At the LC-ωPBE-D3(BJ)/SMD//B3LYP-D4 level, the aqueous cleavage of the Si-N bond of Si(NH2)2(OH)-N(SiH3)2 (a cluster model of silicon nitride) by F⁻ (3 further explicit waters, etchant at 1 mol/L, associative path) (remark: this method missed its lab check; ωB97M-V's Si-N barriers are far below those from measured etch rates) shows an activation free energy at 25 °C (largest rise from the reactants or any earlier minimum) of 98.9 kJ/mol and a common logarithm of the transition-state theory (TST) rate per bond per second in 1 molar etchant at 25 °C of -4.5.

According to LC-ωPBE-D3(BJ)/SMD//B3LYP-D4, the breaking of the Si-Ge bond in a cluster model of SiGe, SiH2(OH)-Ge(GeH3)3, on reaction with F⁻ in the aqueous phase (associative attack at 1 molar etchant, with 3 more water molecules included explicitly) (remark: this method missed its lab check; ωB97M-V's barriers for Ge and SiGe are far above those from measured etch rates) has an activation free energy at 25 °C (largest rise from the reactants or any earlier minimum) of 57.5 kJ/mol and a common logarithm of the transition-state theory (TST) rate per bond per second in 1 molar etchant at 25 °C of 2.7.

According to ωB97M-V/SMD//B3LYP-D4, aqueous-phase Si–Cl bond breaking by F⁻ attack on a Si(SiH3)3–Cl cluster representing silicon after halogen etching (associative attack at 1 molar etchant, with 3 more water molecules included explicitly) (remark: this method missed its lab check; rough, as its top isn't a saddle) has an activation free energy at 25 °C (largest rise from the reactants or any earlier minimum) of 46.3 kJ/mol and a common logarithm of the transition-state theory (TST) rate per bond per second in 1 molar etchant at 25 °C of 4.7.

According to r2SCAN-D4/SMD//B3LYP-D4, the cleavage of the Si–O bond by HCl in water for the Si(OH)3-OSi(OH)3 cluster model of SiO2 (1 mol dm⁻³ preassociated etchant, 3 further water molecules treated explicitly, direct adduct-free route, not the lowest-lying one located) (remark: this method missed its lab check) has an activation free energy at 25 °C (largest rise from the reactants or any earlier minimum) of 92.2 kJ/mol.

At the ωB97M-V/SMD//B3LYP-D4 level, Si-O bond breaking by OH⁻(aq) in SiO2 modeled as a SiF3-OSi(OH)3 cluster (associative attack at 1 molar etchant, with 3 more water molecules included explicitly) (remark: this method missed its lab check) shows an activation free energy at 25 °C (largest rise from the reactants or any earlier minimum) of 69.9 kJ/mol and a common logarithm of the transition-state theory (TST) rate per bond per second in 1 molar etchant at 25 °C of 0.5.

At the LC-ωPBE-D3(BJ)/SMD//B3LYP-D4 level, the cleavage of the Ge–Ge bond in the Ge cluster model Ge(GeH3)F2-GeH3 by aqueous OH⁻ (associative attack at 1 molar etchant, with 3 more water molecules included explicitly) (remark: this method missed its lab check; ωB97M-V's barriers for Ge and SiGe are far above those from measured etch rates) shows an activation free energy at 25 °C (largest rise from the reactants or any earlier minimum) of 112.3 kJ/mol and a common logarithm of the transition-state theory (TST) rate per bond per second in 1 molar etchant at 25 °C of -6.9.

According to ωB97M-V/SMD//B3LYP-D4, the cleavage of the Zr–O bond by H3PO4 in water for the ZrF3-OZr(OH)3 cluster model of ZrO2 (3 additional explicit water molecules, 1 M etchant, pathway in which the metal first binds the incoming group) (remark: this method missed its lab check; the metal has fewer neighbors than in many solids, so may react far more easily than its film; the metal may hold too few waters; ωB97M-V's barriers on metals are below measured ones; forms with a further bridge, which can be much lower, were left out) has an activation free energy at 25 °C (largest rise from the reactants or any earlier minimum) of 63.0 kJ/mol and a common logarithm of the transition-state theory (TST) rate per bond per second in 1 molar etchant at 25 °C of 1.8.

According to PBE0-D3(BJ)/SMD//B3LYP-D4, AcOOH-mediated oxidation of the silicon model compound Si(SiH3)(OH)2–SiH3 at its Si–Si bond in water (3 extra explicit H2O, [etchant] = 1 M, multistep oxidation, not the lowest path found) (remark: this method missed its lab check; rough, as a constrained structure stands in for a saddle) has an activation free energy at 25 °C (largest rise from the reactants or any earlier minimum) of 77.7 kJ/mol.

According to PBE0-D3(BJ)/SMD//B3LYP-D4, the aqueous cleavage of the Ge-O bond of Ge(OH)2F-OGe(OH)3 (a cluster model of GeO2) by HF with H3O⁺ (3 further explicit waters, etchant at 1 mol/L, its parts already together, associative path) (remark: this method missed its lab check) has an activation free energy at 25 °C (largest rise from the reactants or any earlier minimum) of 26.6 kJ/mol and a log10 of the per-bond transition state theory rate in s⁻¹ at 25 °C with 1 M preformed etchant complex of 8.1.

At the ωB97M-V/SMD//B3LYP-D4 level, Si-N bond scission by aqueous H3PO4 in Si(NH2)F2-NHSiH3 (a model cluster for Si3N4) (1 M etchant, 3 more waters treated explicitly, associative channel, distinct from the lowest-lying path found) (remark: this method missed its lab check; the vibrations don't confirm a saddle; ωB97M-V's Si-N barriers are far below those from measured etch rates) shows an activation free energy at 25 °C (largest rise from the reactants or any earlier minimum) of 40.9 kJ/mol.

At the PBE0-D3(BJ)/SMD//B3LYP-D4 level, the wet chemical oxidation of the Ga-As bond in GaAs (cluster model Ga(OH)2(H2O)-AsH2) by HO2⁻ in water (3 additional explicit water molecules, 1 M etchant, stepwise oxidation) (remark: this method missed its lab check; leaves out a competing branch in which the oxidant splits; B3LYP-D4 and ωB97M-V disagree, so the saddle may be misplaced; the metal has fewer neighbors than in many solids, so may react far more easily than its film; the metal may hold too few waters; ωB97M-V's barriers on metals are below measured ones) shows an activation free energy at 25 °C (largest rise from the reactants or any earlier minimum) of 80.5 kJ/mol and a common logarithm of the transition-state theory (TST) rate per bond per second in 1 molar etchant at 25 °C of -1.3.

At the ωB97M-V/C-PCM//B3LYP-D4 level, the aqueous cleavage of the Si-C bond of SiF-CH2 at a corner of the cage Si4(CH2)6, whose other corners bear H (a cluster model of SiC) by HF (associative attack at 1 molar etchant, with 3 more water molecules included explicitly) (remark: this method missed its lab check) shows an activation free energy at 25 °C (largest rise from the reactants or any earlier minimum) of 182.4 kJ/mol and a common logarithm of the transition-state theory (TST) rate per bond per second in 1 molar etchant at 25 °C of -19.2.

According to r2SCAN-D4/SMD//B3LYP-D4, In-N bond breaking by OH⁻(aq) in InN modeled as an In(OH)F(H2O)-NHIn(OH)2(H2O) cluster (3 additional explicit water molecules, 1 M etchant, hydrolysis) (remark: this method missed its lab check; the metal has fewer neighbors than in many solids, so may react far more easily than its film; the metal may hold too few waters; ωB97M-V's barriers on metals are below measured ones; forms with a further bridge, which can be much lower, were left out) has an activation free energy at 25 °C (largest rise from the reactants or any earlier minimum) of 54.1 kJ/mol and a common logarithm of the transition-state theory (TST) rate per bond per second in 1 molar etchant at 25 °C of 3.3.

According to ωB97M-V/C-PCM//B3LYP-D4, Si-O bond breaking by H2O, with assistance from H3PO4, in the water-solvated Si(OH)3-OSi(OH)3 cluster model of SiO2 (1 M etchant, 3 more waters treated explicitly, associative channel, distinct from the lowest-lying path found) (remark: this method missed its lab check) has an activation free energy at 25 °C (largest rise from the reactants or any earlier minimum) of 98.5 kJ/mol.

According to PBE0-D3(BJ)/SMD//B3LYP-D4, the oxidation of the Ge–Ge bond in the germanium cluster model GeH2(GeH3)–GeH3 by peracetic acid in aqueous solution (one-step oxidation, [etchant] = 1 M, 3 extra explicit H2O) (remark: this method missed its lab check; B3LYP-D4 and ωB97M-V disagree, so the saddle may be misplaced; ωB97M-V's barriers for Ge and SiGe are far above those from measured etch rates) has an activation free energy at 25 °C (largest rise from the reactants or any earlier minimum) of 134.3 kJ/mol and a common logarithm of the transition-state theory (TST) rate per bond per second in 1 molar etchant at 25 °C of -10.7.

According to r2SCAN-D4/SMD//B3LYP-D4, the cleavage of the Al–Sb bond by HCl in water for the Al(OH)2(H2O)-SbH2 cluster model of AlSb (1 mol dm⁻³ preassociated etchant, 3 further water molecules treated explicitly, direct adduct-free route, not the lowest-lying one located) (remark: this method missed its lab check; the metal has fewer neighbors than in many solids, so may react far more easily than its film; the metal may hold too few waters; ωB97M-V's barriers on metals are below measured ones) has an activation free energy at 25 °C (largest rise from the reactants or any earlier minimum) of 44.7 kJ/mol.